Pt₂La₃CaSi₂ in P1
functional: DFT (r2SCAN)
volumetric mass density: 7.360 g cm⁻³
mean nearest-neighbor separation: 2.774 angstrom
unit cell dimension a: 7.175 angstrom
cell length b: 7.203 angstrom
lattice constant c: 8.938 angstrom